Simulation summary

monoclinic calcium pyrotantalate (space group C2/m) by r2SCAN+D3(BJ) -> mean electronic dielectric constant ε_∞ 3.211, isotropically averaged refractive index n(λ → ∞) 1.792
Ta2NbRu2Cu (space group P4mm) by PET-OMat-S (machine-learned potential) (remark: doubtful: it relaxed to a cell whose proportions differ from the given one's by over 8%) -> ΔH_f -0.14 eV per atom
trigonal KGeAs (space group P3m1) by PET-OMat-S (machine-learned potential) -> atomic volume 28.4 Å³/atom
tetragonal Zr2Rh2AsP (space group P-4m2) by optB88-vdW -> wavenumber of the lowest-lying optical phonon at the Brillouin zone centre (negative if imaginary) 127.2 cm⁻¹